hole-induced peroxide defect (self-trapped holes, net charge +2) in amorphous In-Ga-Zn oxide of atomic ratio In:Ga:Zn = 2:1:2, on atoms within a few Å of an O site at the VBM, initially bonded to Zn (1.98 Å), In (2.13 Å) and In (2.14 Å), EF at the CBM, relative to the pristine film
functional: DD-PBE0
remark: a learned potential made the glass; not checked against measurements, and a related check on crystals missed; one site in one model
formation energy (charge +2): 2.91 eV

vacancy-compensated 12.5 cation% La-doped HfO2 in the polar Pca21 structure (3.12% of O sites vacant, dopants grouped on neighbouring cation sites), cell and ions relaxed to zero stress, Hf28La4O62 cell, single-domain state, 1 along the long axis, 3 along P measured from the fluorite phase
functional: DFT-PBEsol
remark: not checked against measurements; the polar phase is strongly distorted; uncertain, as one strain is very soft
piezoelectric constant d31: 0.9 pm/V
piezoelectric constant d32: -3.2 pm/V
piezoelectric constant d15: 7.5 pm/V
piezoelectric constant d24: 27.4 pm/V

bare copper(111), reaction Hf(MeCp)2Me(OMe) → Hf(MeCp)2(OMe)* + Me* (Hf(MeCp)2Me(OMe) = methoxo(methyl)bis(methylcyclopentadienyl)hafnium), 1.48 nm² surface unit cell, gas-phase pressure of 10 Pa
functional: transition-state theory on rev-vdW-DF2//r2SCAN+rVV10
remark: this method missed its lab check on sticking probabilities; from a constrained structure, not a true saddle; with estimated vibrations
Arrhenius activation energy of the reaction from the adsorbed state (250 °C): 0.51 eV
log10 of the rate constant of the reaction from the adsorbed state in s⁻¹ (250 °C): 6.0
log10 of the reverse rate constant in s⁻¹ (250 °C): 9.1
log10 of the forward rate per site in s⁻¹, ignoring the reverse reaction (250 °C): -0.1

CaSi2 (R-3m), stoichiometric crystal
functional: RPBE + transition-state theory with r2SCAN vibrations
remark: the same calculation in r2SCAN missed its lab check on diffusion in compounds; a lower path may exist
Arrhenius activation energy at 300 °C of the net-transport (not tracer) diffusivity of Ca (along c): 4.47 eV
log10 of the net-transport (not tracer) diffusivity of Ca in cm²/s at 100 °C (along c): -57.6
log10 of the net-transport (not tracer) diffusivity of Ca in cm²/s at 300 °C (along c): -36.5
log10 of the net-transport (not tracer) diffusivity of Ca in cm²/s at 400 °C (along c): -30.7

two-atom system of uncharged Sr and Rh in free space, lowest-energy electronic solution found, vs. two non-interacting atoms
functional: scalar-relativistic LDA
remark: not checked against measurements
interaction energy (1.3 Å apart): 39.64 eV
interaction energy (1.4 Å apart): 22.53 eV
interaction energy (1.5 Å apart): 11.73 eV
interaction energy (1.6 Å apart): 4.992 eV
interaction energy (1.8 Å apart): -1.500 eV
interaction energy (2 Å apart): -3.442 eV

amorphous HfO2 with 6.7 OH groups/nm², surface Hf atom (bonded to 6 O, and to N of the adsorbate; 3.2 Å below the adsorbate-free surface's top heavy atom) beside intact adsorbed NH3, 0.84 nm⁻² coverage
functional: HSE06 ΔSCF on r2SCAN+rVV10 geometries
remark: its lab check passed, but had no case like this; one small patch, and a learned potential made the glass; less sure for a transition metal in a compound
core-level Hf 4f7/2 binding-energy shift (relative to the substrate's own line): 0.25 eV

InGaZnO4 (amorphous), Ga atom (with a share of the trapped electrons; neighbours O at 1.86, 1.90 and 1.94 Å; nearest metal Ga at 2.46 Å; 5.19 Å from the defect) at an O vacancy holding one H (charge -1; as H on metal; the missing O was bonded to 2 In and 2 Zn; nearest metals In at 2.0 Å, Zn at 2.0 Å, In at 2.5 Å, Zn at 2.8 Å and Ga at 3.6 Å)
functional: DFT-r2SCAN
remark: not checked against measurements; a learned potential made the glass; it may ionize in a larger cell; metals trap two of the electrons, and in HSE06 such forms are almost never as stable as charge +1; without the cell's charged background, about 0.2 eV higher per unit of positive charge; with the core hole its sign may differ
initial-state Ga 1s binding-energy shift (relative to its element's mean in the defect-free film): -0.28 eV
initial-state Ga 1s binding-energy shift (relative to the same atom without the defect): -0.29 eV

dehydrated amorphous SiO2 surface exposing strained silicon atoms and bearing 1.4 free OH groups per square nanometer, C atom (bonded to 3 H and N; C-N 1.45 Å; one of 3 alike) of intact adsorbed Hf(NEtMe)4, 0.69 nm⁻² coverage
functional: PBEsol ΔSCF on r2SCAN+rVV10 geometries
remark: not checked against measurements; one small patch, and a learned potential made the glass; the surface is metastable, as it has a lower form; at best metastable, as a reacted form is lower
core-level C 1s binding-energy shift (relative to C bonded to 3 H and N in gaseous Hf(NEtMe)4): 0.32 eV

substitutional Re on the W site in freestanding 2H-WSe2 monolayer
functional: r2SCAN+rVV10+SOC
remark: such values missed their lab check
transition level above valence band (+1/0): 0.75 eV
transition level below conduction band (+1/0): 0.66 eV
transition level relative to the vacuum level (+1/0): -4.34 eV
transition level above valence band (0/-1): 1.50 eV
transition level below conduction band (0/-1): -0.08 eV
transition level relative to the vacuum level (0/-1): -3.59 eV

gaseous ZrF4(py), name: tetrafluoro(pyridine)zirconium
functional: binary-encounter-Bethe (BEB) theory on Hartree-Fock orbitals with an ωB97M-V threshold
remark: not checked against measurements; Hartree-Fock's electronic state may differ from DFT's
electron-impact ionization rate coefficient (Maxwellian electrons, kT = 2 eV): 1.5e-16 m³/s
electron-impact ionization rate coefficient (Maxwellian electrons, kT = 3 eV): 1.5e-15 m³/s
electron-impact ionization rate coefficient (Maxwellian electrons, kT = 5 eV): 1.3e-14 m³/s
electron-impact ionization rate coefficient (Maxwellian electrons, kT = 10 eV): 8.5e-14 m³/s

otherwise H-saturated Ge(110), reaction GeCl4(g) → GeCl3* + Cl* (dissociative adsorption) at two bonded surface atoms (bare Ge and bare Ge), surface cell area 1.36 nm²
functional: r2SCAN+rVV10
length of the new Ge-Ge bond in the product: 2.50 Å
length of the new Cl-Ge bond in the product: 2.20 Å

polar orthorhombic ZrO2 (space group 29) with cation-site Nd at 6.25% and compensating O vacancies on 1.56% of the O sublattice, (111) film, equibiaxial strain 0%, one SQS realization, cell contents Zr30Nd2O63
functional: DFT-PBEsol
remark: not checked against measurements
lattice constant a: 5.274 Å
lattice constant b: 5.076 Å
lattice constant c: 5.115 Å

CoSi2(111) (bare, Si-Co-Si termination), N atom (bonded to H, C and Si) of intact adsorbed SiH2(NHtBu)2, 0.91 nm⁻² coverage
functional: r2SCAN on r2SCAN+rVV10 geometries
remark: at best metastable, as a reacted form is lower
Bader charge of N (ground state): -1.62 e
Bader charge of N (with the core hole, counting its charge): -1.41 e
adsorbate's gain of Bader electrons with the core hole (which overstates the charge transfer): 0.37

one Ag atom on a free-standing InSe monolayer missing one Se atom from its upper face
functional: rev-vdW-DF2 on r2SCAN+rVV10 geometries
remark: the same calculation in r2SCAN+rVV10 missed its lab check
binding energy (at its deepest site, against the free atom, positive if bound): 1.71 eV
energy relative to the free atom (at the transition state for passing through): -0.47 eV
energy relative to an adatom on the pristine sheet (at its deepest site): -0.86 eV
energy relative to an adatom on the pristine sheet (at the transition state for passing through): 0.39 eV

the Σ57 (774)[1-10] symmetric tilt grain boundary in bcc W
functional: PBEsol + Landauer transport
remark: the same calculation in r2SCAN missed its lab check
specific resistance: 1.45 fΩ m²
mean electron reflection probability: 57.1 %
Landauer conductance per area: 0.3944 ×10¹⁵ S/m²

first transition state in the aqueous cleavage of the Si-C bond of Si(OSiH3)3-CH3 (a cluster model of a low-k organosilicate) by HF with H3O⁺, 3 further explicit waters, etchant at 1 mol/L, its parts already together, associative path; at this point: Si-F forms and H transfer
functional: B3LYP-D4/C-PCM
Si-C distance (bond to the leaving group): 1.855 Å
magnitude of the imaginary frequency: 132 cm-1
Si-F distance (forming bond): 2.120 Å
angle between the forming bond and the bond to the leaving group: 83 degrees

amorphous In-Zn mixed oxide with a molar In-to-Zn ratio of 1:3, O atom (bonded to 1 In and 3 Zn; to 2 In and 2 Zn without the defect; 2.42 Å from the defect) at an O vacancy (charge 0; the missing O was bonded to 1 In and 3 Zn; nearest metals In at 1.7 Å, Zn at 1.8 Å, Zn at 1.9 Å, Zn at 2.3 Å and Zn at 3.4 Å)
functional: DFT-r2SCAN
remark: not checked against measurements; a learned potential made the glass; with the core hole its sign may differ
initial-state O 1s binding-energy shift (relative to its element's mean in the defect-free film): 0.27 eV
initial-state O 1s binding-energy shift (relative to the same atom without the defect): 0.04 eV

reaction Ru(C2H5)Cp(CO)2* → Ru(C2H4)Cp(CO)2* + H* on Ru(0001) precovered with 5.0 O per nm², 1.59 nm² surface supercell
functional: RPBE//rev-vdW-DF2
energy of the transition state relative to the gas-phase reactant: 1.52 eV
energy of the transition state less that on the clean surface, both relative to the gas: 0.88 eV

amorphous Y2O3, reaction Y-O + H2O → Y-OH + H-O of one molecule with one Y-O bond, at one 3.91 Å bond picked for a low transition state, with the attacked Y bonded to 5 O, and the leaving O to 3 Y at angles of 81°, 89° and 136° to the bond
functional: PBE0-D3(BJ) on r2SCAN+rVV10 geometries
remark: a learned potential made the glass; the molecule falls apart with no barrier; the attacked bond doesn't fully break
calculated gap of the cell at Γ (in the product): 5.99 eV

scandium trialuminide (No. 221), freestanding 0.61 nm (100) film, 3 atomic layers thick, Al-terminated top and bottom, top side covered with 6 ordered H adatoms per nm²
functional: RPBE on rescaled r2SCAN geometries
remark: not checked against measurements
adsorption energy per H atom (against ½ H2, negative if bound, without zero-point energy): -0.04 eV

gas-phase ion-pair formation e⁻ + ZrMeCl → ZrMe⁺ + Cl⁻ + e⁻
functional: B2GP-PLYP-D3(BJ)//ωB97X-D3(BJ)
remark: not checked against measurements; a ground state's spin is unsure
thermochemical threshold energy at 0 K: 7.83 eV

N in place of one Al atom in the top plane of the Al-terminated θ-CuAl2(001) surface, N relaxes off the site
functional: rev-vdW-DF2
remark: this method missed its lab check on pure metals; reference state: metastable, as a structure with a displaced host atom lies lower
segregation energy (from the like site 4.7 Å deep, negative if this site is favored): -0.42 eV

clean Si(100)-p(2×2) with buckled dimers, O atom (in OH; bonded to H, and to Si of the surface) of reacted acetylacetone (enol) (split into C5H7O (on Si) and OH (on Si)), 0.85 nm⁻² coverage
functional: r2SCAN on r2SCAN+rVV10 geometries
remark: other products may be lower
Bader charge of O (ground state): -1.48 e
Bader charge of O (with the core hole, counting its charge): -0.89 e
adsorbate's gain of Bader electrons with the core hole (which overstates the charge transfer): 0.18

[TeO2(OH)2]²⁻ dissolved in water, disphenoidal geometry, multiplicity 1
functional: B3LYP-D4/C-PCM with no outer waters
highest harmonic wavenumber: 3764 cm-1